Calculations on one impact of a neutral 25 eV Xe atom on adsorbate-free buckled-dimer Si(100)-p(2×2) surface (incidence along the surface normal, lateral distance 1.79 Å to an Si at the top and 0.84 Å to an Si 1.4 Å below the top, slab temperature 0 K, at peak projectile force) with RPBE on r²SCAN geometries (remark: not checked against measurements; one trajectory, not a mean) yield a potential energy (relative to the slab at rest and the projectile far away) of 6.84 eV.

With r²SCAN on HSE06 geometries, we obtain for substitutional titanium on the hafnium site complexed with substitutional fluorine on the oxygen site in monoclinic hafnium dioxide (charge 0, spin 1/2, on the O site with 3 Hf at a mean 2.08 Å, about C1 symmetry, nucleus: Hf with 7 O at 2.04 to 2.25 Å, 3.32 Å from the atom with the most spin) a net spin on the atom (in its Voronoi cell) of 0.001 electrons.